Ge2Si (space group I-4m2), +3% shear strain between [001] and [110]
functional: PBEsol on HSE06 bands + SOC
orientation-averaged mobility of holes at 300 K: 4340 cm² V⁻¹ s⁻¹

Y2PtP (space group Amm2), constrained to the Ca2PtP lattice
functional: r2SCAN
dimensionless electron–phonon coupling λel-ph: 0.429
electron mean free path (EMFP) at 300 K: 4.260 nm

WIr4Al3 (space group P4/mmm)
functional: HSE06
density of states N(E) averaged over approximately EF ± 0.2 eV: 0.127 states/eV per atom

GaAl2Sb3 (space group P3m1)
functional: HSE06
calculated Eg^dir: 1.270 eV